Simulation summary

optB88-vdW//rev-vdW-DF2 gives N2H4* → NH2NH* + H* on Rh(111) (remark: not checked against measurements) a reaction energy (each species adsorbed separately) of -0.35 eV.
rev-vdW-DF2//r2SCAN+rVV10 gives the reaction SiH2(NEt2)2 → SiH(NEt2)2* + H* (SiH2(NEt2)2 = bis(diethylamino)silane) on clean tungsten (110) surface (surface cell area 1.13 nm²) (remark: not checked against measurements) a reaction energy (from the separated reactants to the adsorbed products) of -3.73 eV.
RPBE//r2SCAN+rVV10 gives the reaction Mg(C5H5)2(g) → MgC5H5* + C5H5* (dissociative adsorption; MgC5H5 goes to the N atom and C5H5 to the In atom) at two bonded surface atoms (bare In and bare N) on clean (11-20) face of InN (1.40 nm² supercell) (remark: not checked against measurements) a reaction energy (from the separated reactants to the product, at the best site found) of 0.19 eV.
rev-vdW-DF2 gives C2H2* → 2 CH* on Si-terminated NbSi2(10-12) (remark: not checked against measurements) a reaction energy (each species adsorbed separately) of -0.37 eV.
rev-vdW-DF2 predicts that the reaction CHCO* → CH* + CO* on Ru(10-15) (remark: not checked against measurements) has a reaction energy (each species adsorbed separately) of -0.79 eV.
r2SCAN+rVV10 gives the reaction Hf(NMe2)4 → C8H23HfN4* + H* (by C-H scission, on the surface's metal atoms; Hf(NMe2)4 = tetrakis(dimethylamido)hafnium) on clean TiN (100) facet (surface cell area 1.16 nm²) (remark: not checked against measurements) a reaction energy (from the separated reactants to the adsorbed products) of -2.97 eV.
rev-vdW-DF2 gives SiH2OC(CH3)(CHC(CH3)(O))(ads) → SiHOC(CH3)(CHC(CH3)(O))(ads) + H(ads) on Cu(111) (remark: not checked against measurements) a reaction energy (each species adsorbed separately) of 0.07 eV.
rev-vdW-DF2 gives the elementary step CH3O* → HCHO* + H* on the Si-terminated (011) surface of PtSi (axes b < a < c) (remark: not checked against measurements) a reaction energy (each species adsorbed separately) of 0.15 eV.
r2SCAN+rVV10//rev-vdW-DF2 predicts that the dissociation of adsorbed SiBrI2 into adsorbed SiI2 and Br on Si/Ti-terminated C54 TiSi2(131) (a < b < c setting) (remark: not checked against measurements) has a reaction energy (each species adsorbed separately) of -0.48 eV.
RPBE//r2SCAN+rVV10 predicts that the reaction SiH2Cl* → SiH2* + Cl* (further dissociation; following SiH2Cl2 → SiH2Cl* + Cl*; the grafted Si is bonded to three Mo of the surface) on adsorbate-free Mo(110) (1.12 nm² supercell) (remark: not checked against measurements) has a reaction energy of -0.17 eV and a reaction energy (to the product, at the best site found) of -0.60 eV.
HSE06-D3(BJ)//r2SCAN+rVV10 gives the reaction Cl* + H* → HCl(g) (recombinative desorption) at the two atoms of one dimer (Si-Cl and Si-H) on otherwise clean Si(001)-2×1 under −1.5% in-plane strain (2.29 nm² supercell) (remark: not checked against measurements) a reaction energy (to the separated products) of 2.82 eV.
optB88-vdW//rev-vdW-DF2 gives the reaction SiBr4* → SiBr3* + Br* on Si-terminated Mo3Si(110) (remark: not checked against measurements) a reaction energy (each species adsorbed separately) of -1.57 eV.